tetradymite-type Sb2Te2Se (space group R-3m), (01-18) slab, outermost layer Te, subsurface Sb by r2SCAN+rVV10 => outward shift δz of outer Te atoms with respect to mid-slab -0.08 angstrom